amorphous InGaZnO4, O atom (bonded to 1 In, 1 Ga and 1 Zn; 3.46 Å from the defect) at interstitial H (charge +1; as a hydroxyl; nearest metals Ga at 2.4 Å, Ga at 2.5 Å, In at 2.5 Å, In at 2.6 Å and Zn at 3.3 Å) by HSE06 on r2SCAN geometries (remark: such values missed their lab check; a learned potential made the glass) -> ¹⁷O quadrupole coupling constant (C_Q) 6.16 MHz